Computed values

Within r²SCAN on HSE06 geometries, Sr_Hf-N_O in polar orthorhombic hafnium oxide (Pca21, orthorhombic) (charge 0, spin 1/2, on the O site with 3 Hf at a mean 2.10 Å, about C1 symmetry, nucleus: Hf with 7 O at 2.02 to 2.34 Å, 2.97 Å from the atom with the most spin) (remark: the electron may be partly the host's own) is found to have an integrated spin magnetization in the atom's Voronoi volume of 0.009 electrons.